We ran r2SCAN+rVV10 on a Hf atom (in C10H10ClHf; bonded to Cl and 10 C, and to O of the surface) of the adsorbed product of the step O-H* + HfCp2Cl2 → O-Hf(C5H5)2Cl* + HCl on α-cristobalite SiO2(101) with 4.9 Q³ silanols/nm² (at a coverage of 0.61/nm²) (remark: the product may have lower forms) and found that its d(Hf–Cl) is 2.47 angstrom, its distance from Hf to its nearest bonded C neighbour is 2.47 angstrom, its largest bond length d(Hf–C) is 2.53 angstrom, its length of the Hf-O bond to the substrate is 1.96 angstrom and its z coordinate relative to the highest non-hydrogen atom of the slab without adsorbate is 1.8 angstrom.

When a Hf atom (in Cl2Hf; bonded to 2 Cl, and to 2 O of the surface) of the adsorbed product of the step O-H* + O-HfCl3* → (O)2HfCl2* + HCl (earlier: HfCl4 binds at O-H and loses Cl as HCl) on Si(100)-(2×1):H,OH with one of each on every dimer and all OH along the same edge of the row (at a coverage of 0.85/nm²) is calculated with r2SCAN+rVV10 (remark: the product may have lower forms), the d(Hf–Cl) is 2.33 angstrom, the length of the Hf-O bond to the substrate is 1.92 angstrom and the z coordinate relative to the highest non-hydrogen atom of the slab without adsorbate is 1.1 angstrom.